Simulation summary

According to transition-state theory on rev-vdW-DF2//r²SCAN+rVV10, bis(ethylcyclopentadienyl)ruthenium adsorbed on a full inhibitor layer of CF3COOH (bound by CF3COOH → C2O2F3* + ½ H2; 5.6 per nm²) on bare TiN(100) (1.78 nm² cell, gas at 10 Pa) (remark: not checked against measurements; with estimated vibrations) has a log10 of the equilibrium site occupancy (fraction of sites) by the intact molecule at 250 °C, neglecting reactions of -8.5.
At the LAK on r²SCAN geometries level, heavily gallium-doped Si3Ge (P-4m2) with 4.17% silicon-site substitution (1.5×10²¹ cm⁻³) (ordered alloy, periodic array of neutral dopants, site beside 2 Si and 2 Ge, at the undoped r2SCAN lattice, site symmetry mm2, no spin-orbit coupling) (remark: not checked against measurements; another form is close in energy, and other methods may prefer it) shows a scattering potential of the dopant for valence band holes (product of cell volume and r.m.s. matrix element, wave vector change 0.81 Å⁻¹, 0.34 eV from the band edge) of 120 eV Å³.
According to r²SCAN+rVV10, the hydroxylated (010) face of beta-Ga2O3, originally bearing 5.8 terminal and 5.8 bridging OH per square nanometer, of which 11.6 per square nanometer are replaced by fluorine (1.37 nm² cell) (remark: a rebuilt layer, which a real surface needn't reach) has a mean Bader charge of added F bonded to 2 Ga of -0.74 e and a d(F-Ga), mean for added F bonded to 2 Ga of 1.893 Å.
According to r²SCAN-D4/SMD//B3LYP-D4 with 12 explicit outer waters, the aqueous equilibrium [Cu(H3SiO4)(H2O)5]⁺ + H3SiO4⁻ ⇌ [Cu(H3SiO4)2(H2O)3] + 2 H2O (ligand, in any protonation state: silicate) (remark: the same calculation in ωB97M-V/SMD missed its lab check; the method's mean absolute error on like measurements is 1.9 log units) has a log₁₀ K_bind (25 °C) of 1.3.
At the scalar-relativistic PBE0 level, the Ni–Lu pair (neutral atoms, isolated) (lowest electronic state found, relative to the separate atoms) (remark: not checked against measurements) shows a potential energy of interaction with the atoms 0.7 Å apart of 686.2 eV, a potential energy of interaction with the atoms 0.8 Å apart of 378.9 eV, a potential energy of interaction with the atoms 0.9 Å apart of 216.7 eV, a potential energy of interaction with the atoms 1 Å apart of 127.5 eV, a potential energy of interaction with the atoms 1.1 Å apart of 75.83 eV and a potential energy of interaction with the atoms 1.2 Å apart of 44.79 eV.
At the HSE06 (partly with r²SCAN force constants) + T-matrix and Boltzmann transport level, the Li_i defect in zinc blende boron nitride (charge +1, no free-carrier scattering, 1e20 defects/cm³) (remark: the same calculation in r2SCAN missed its lab check on dopants that give free carriers; the defect's scattering is probably a little low) shows a lattice thermal conductivity at 300 K with a boundary scattering length of 20 nm of 61.6 W/(m K), a lattice thermal conductivity at 300 K with a boundary scattering length of 100 nm of 176 W/(m K) and a lattice thermal conductivity at 300 K with a boundary scattering length of 1000 nm of 418 W/(m K).
At the optB88-vdW on rev-vdW-DF2 geometries level, an ordered monolayer of the phosphonic acid C7H9O3P (R-PO(OH)2 → RPO3H* + H*, R = benzyl, H* on a surface anion) on bare wurtzite ZnO(10-10) (2.98 molecules per nm², 1 per cell) (remark: this kind of calculation missed its lab check; such changes were mostly too negative) shows a change in work function after coating, taken as the vacuum-level step with band bending neglected of -0.33 eV.
According to HSE06 hybrid DFT, N on O's site next to interstitial H in monoclinic ZrO2 in P21/c (in its lowest form at each charge) (remark: the pair may not be bound; its two charges lie on unlike sites or axes; not checked against measurements) has a Fermi level above EV at which the stable charge state changes between 0 and -2, for a hydrostatic volume change of -1.5% of 4.549 eV, a Fermi level above EV at which the stable charge state changes between 0 and -2, for a hydrostatic volume change of +1.5% of 4.478 eV, a thermodynamic transition level ε(0/-2) relative to the valence band maximum under +2% biaxial strain in the (001) plane of 4.424 eV, a Fermi level above EV at which the stable charge state changes between 0 and -2, at -1% strain under uniaxial stress along [100] of 4.562 eV and a Fermi level above EV at which the stable charge state changes between 0 and -2, at +1% strain under uniaxial stress along [100] of 4.441 eV.
At the B2GP-PLYP-D3(BJ)//ωB97X-D3(BJ) level, the gas-phase dissociative ionization e⁻ + Mn(EtCp)2 → Mn(EtCp) + EtCp⁺ + 2 e⁻ (remark: not checked against measurements; a ground state's spin is unsure) shows a thermochemical threshold at 0 K of 10.69 eV.
According to HSE06 on r²SCAN geometries, a Ga atom (bonded to 4 O at 1.81 to 1.88 Å) in amorphous multicomponent oxide with In, Ga and Zn cations in a mole ratio of 1:1:2 (defect-free, quenched sample 2) (remark: such values missed their lab check; a learned potential made the glass) has a quadrupole interaction constant C_Q of the ⁷¹Ga nucleus of -18.7 MHz.
According to HSE06 hybrid DFT, interstitial H near the interfaces of the Si(001)/SiO2/HfO2 stack (0.2 Å into the Si from interface 1, the upper (001) face of Si against SiO2, bonded to 2 Si at charge +1, bonded to 1 Si at charge -1) (remark: one site in one model; shallow levels aren't counted) has an equilibrium charge state at EF = E_VBM of Si of 1 e and a thermodynamically stable charge state for EF at the Si CBM of -1 e.
According to PBEsol on rescaled r²SCAN geometries (VASP), Ga-site Cd at the (111) ISF in cubic GaAs (gallium arsenide) in F-43m (charge -1, relative to its site in the bulk on the polar fault's lower-energy side) (remark: not checked against measurements; uncertain by about 0.005 eV from the potential step across the fault) has an E_site at d = 0.4 Å from the fault center (cation-face side, hexagonal layer) of -0.021 eV and a relative energy of the site in a hexagonally stacked layer 2.9 Å from the fault centre towards the anion-terminated face of -0.016 eV.